Simulation summary

When the O atom (of those within 4 Å) whose 1s level changes most at an O vacancy (charge 0) in InGaZnO4 in a low-density amorphous state at 4.75 g/cm³ is calculated with LAK with a full core hole on r2SCAN geometries (remark: such values missed their lab check; a learned potential made the glass; some sites aren't minima in HSE06; some sites include a lasting rearrangement of the glass), the mean O K-edge absorption onset over the 6 sites bonded to 1 In, 1 Ga and 1 Zn (cross-section threshold 0.25 Mb, 1 eV broadening, calibrated to the measured ZnO peak) is 531.04 eV, the spectral center of mass of the oxygen K-edge XAS within 528–548 eV, after 1 eV broadening and alignment to the measured ZnO peak, mean over 32 sites is 538.35 eV, the min E_centroid across 32 sites for O K-edge XAS (528–548 eV, 1 eV broadening, calibrated on the measured ZnO peak) is 538.01 eV, the centre of gravity of the oxygen K-edge X-ray absorption from 528 to 548 eV, with 1 eV broadening and the energy scale set by the measured ZnO peak, largest of 32 site values is 538.95 eV, the 1σ width of the distribution of O K-edge spectral centroids over 32 absorbing sites is 0.20 eV and the mean O K-edge absorption centroid energy of the 5 O atoms bonded to 2 In and 1 Ga (window 528–548 eV, broadening 1 eV, energy scale calibrated to the measured peak of ZnO) is 538.48 eV.